NiAl(110) on YF3(010) (β-YF3 structure)
functional: r2SCAN+rVV10
interfacial spacing d: 2.54 Å